We ran r²SCAN+rVV10 on a single copper adatom on copper (111) with a quarter-monolayer sulfur coverage (remark: the added element's arrangement is assumed) and found that its distance to the nearest Cu atom (at the easiest hop's saddle) is 2.43 Å, its height above the clean surface's outermost atom (at the easiest hop's saddle) is 0.21 Å, its Bader charge (at the easiest hop's saddle) is 0.48 e and its magnitude of its Hirshfeld spin moment (at the easiest hop's saddle) is 0.00 μB.